CuAlGeSiAs4 (I-4, No. 82)
functional: HSE06 hybrid DFT
theoretical minimum vertical gap between the valence and conduction bands: 1.20 eV

KGeAs (R3m)
functional: HSE06 hybrid DFT
theoretical minimum vertical gap between the valence and conduction bands: 0.98 eV

PbScInS4 (Pnma, No. 62)
functional: r2SCAN+rVV10
theoretical minimum vertical gap between the valence and conduction bands: 2.00 eV

NbSCl (R3m, No. 160)
functional: HSE06 hybrid DFT
theoretical minimum vertical gap between the valence and conduction bands: 1.63 eV